Task: estimate the hybrid DFT (HSE06) result for P on Zn's site in zinc-blende ZnS in F-43m.
Answer: highest stable charge 3 e